Simulation summary

compound  space group  method  remark  energy relative to the composition-weighted average of TaSn3S6Se2 and TaSn3Te6Se2 in their Pm forms [meV/atom]
TaSn3Te4S2Se2  Pm  DFT (LDA)  doubtful: it includes the strain energy of another functional's geometry  4.219